Ba2ZnScSe5 in Cmc21 was studied in r2SCAN+rVV10, where its bulk modulus equals 42 GPa.
Within r2SCAN, Cs2Pd3ScF12 in R-3m is found to have a field gradient Vzz (Cs) of -1.15 ×10²¹ V/m², a field gradient's asymmetry (Cs) of 0.00, a quadrupole coupling size (Cs) of 0.095 MHz, a highest NQR line (Cs) of 0.020 MHz, a field gradient Vzz (Sc) of 1.11 ×10²¹ V/m² and a field gradient's asymmetry (Sc) of 0.00.
Within r2SCAN, CrNiRuRh in No. 47 is found to have a log moment slope with log volume of 2.27 and a hydrostatic bulk modulus of 192 GPa.
TaNb<sub>12</sub>Al<sub>3</sub> in No. 47 was studied in r2SCAN, where its plasma frequency equals 2.95 eV, its rms Fermi velocity equals 2.33 ×10⁵ m/s, its resistivity times mean free path equals 14.4 ×10⁻¹⁶ Ω m², its lowest plasma frequency equals 2.86 eV, its highest plasma frequency equals 3.08 eV and its resistivity times mean free path along best axis equals 13.3 ×10⁻¹⁶ Ω m².